At the SevenNet-l3i5 (machine-learned potential) level, IrLu2MgO6 (R-3) shows a lowest optical phonon at the zone centre (negative if imaginary) of 100.7 cm⁻¹.
At the GGA-PBEsol level, In2TaTi3 (P4/mmm) shows a lowest optical phonon at the zone centre (negative if imaginary) of 95.32 cm⁻¹, a resistivity from phonons at 300 K (in the basal plane) of 24.30 μΩ cm, a resistivity from phonons at 300 K (along c) of 186.2 μΩ cm, an electron-phonon coupling constant λ of 0.262 and an electrons' mean free path at 300 K of 5.858 nm.
At the optB88-vdW level, AgPdY2 (P4/mmm) shows a lowest optical phonon at the zone centre (negative if imaginary) of 75.54 cm⁻¹.
According to GGA-PBEsol, V3Mo2 (R-3m) (-1.5% uniaxial strain along [0001]) has a lowest optical phonon at the zone centre (negative if imaginary) of 210.1 cm⁻¹.
According to PET-OMAD-S+D3(BJ) (machine-learned potential), ZrS2 (R-3m) (at 0.5 GPa) has a lowest optical phonon at the zone centre (negative if imaginary) of 167.0 cm⁻¹.
At the DFT-LDA level, ZnGeSe3 (R-3) (remark: doubtful: it relaxed to a cell whose proportions differ from the given one's by over 8%) shows a lowest optical phonon at the zone centre (negative if imaginary) of 54.00 cm⁻¹.
According to HSE06 hybrid DFT, HgMgTe2 (I-42d) (at 3 GPa) has a lowest optical phonon at the zone centre (negative if imaginary) of 22.27 cm⁻¹.
According to PET-OMAD-S (machine-learned potential), Cu8Ag (I4/mmm) has a lowest optical phonon at the zone centre (negative if imaginary) of 60.64 cm⁻¹.
According to SevenNet-0+D3(BJ) (machine-learned potential), O1-nickel(IV) oxide (+1.6% [1-100] uniaxial strain, lateral dimensions fixed) has a lowest optical phonon at the zone centre (negative if imaginary) of 351.2 cm⁻¹.
According to DFT-LDA, AlGeTe3 (P-31m) has a lowest optical phonon at the zone centre (negative if imaginary) of 58.01 cm⁻¹.
According to r²SCAN+D3(BJ), Nb4S3Se5 (P3m1) (uniaxial strain ε = -2.4% along [1-100]) has a lowest optical phonon at the zone centre (negative if imaginary) of 11.38 cm⁻¹.
At the EAM (force field) level, NiZr3 (P4/mmm) shows a lowest optical phonon at the zone centre (negative if imaginary) of 117.3 cm⁻¹.